Q: What does rev-vdW-DF2 give for Al/Ir-terminated IrAl(110) with an adlayer of C atoms (1.02 nm² cell)?
A: The work function (1.0 per nm²) is 5.17 eV, the mean Bader charge per adsorbate (1.0 per nm²) is -1.19 e, the work function (3.9 per nm²) is 5.08 eV, the mean Bader charge per adsorbate (3.9 per nm²) is -1.10 e, the work function (4.9 per nm²) is 5.23 eV and the mean Bader charge per adsorbate (4.9 per nm²) is -1.09 e.

Q: What does PBEsol on r2SCAN+rVV10 geometries give for TiO2:Zr (rutile, 6 Zr_Ti in 8 f.u.) (one quasi-random cell, stress-free, space group Cm, the ideal rutile cell's axes a ≤ b) (remark: this method missed its lab check)?
A: The optical permittivity along a is 5.34, the optical permittivity along b is 5.34 and the optical permittivity along c is 6.12.

Task: estimate the transition-state theory on r2SCAN+rVV10 result for the reaction Si-O + H2 → Si-H + H-O of one molecule with one Si-O bond in organosilica glass (SiCOH) with Si:CH3 = 3:1 (model composition Si30C10O55H30) (at one 1.6 Å bond picked as typical, with the attacked Si bonded to 4 O, and the leaving O to 2 Si at an angle of 164° to the bond) (remark: not checked against measurements; the glass is a bond-switching model; no tunnelling or back reaction).
Answer: log10 of the prefactor in s⁻¹ (including the zero-point term, 25 °C) 10.8, log10 of the rate constant in s⁻¹ (once the molecule is beside the bond, 400 °C) -9.6, log10 of the rate per bond in s⁻¹ (in equilibrium with the gas at 1 bar, 400 °C) -14.2, log10 of the prefactor in s⁻¹ (including the zero-point term, 400 °C) 10.9, log10 of the rate constant in s⁻¹ (once the molecule is beside the bond, 900 °C) -1.0 and log10 of the rate per bond in s⁻¹ (in equilibrium with the gas at 1 bar, 900 °C) -5.4

Q: What does RPBE//rev-vdW-DF2 give for loss of one I atom from adsorbed SiFI to the surface, forming SiF* and I*, on Si-terminated MoSi2(112) in the tetragonal phase (remark: not checked against measurements; the surface itself rearranges)?
A: The reaction energy (each species adsorbed separately) is -0.32 eV.